Computed values

## SnCdAg<sub>2</sub>S<sub>2</sub>Se<sub>2</sub> in Fmm2, #42
PET-MAD-S 1.6 (machine-learned potential) results
volume per atom: 26.2 Å^3/atom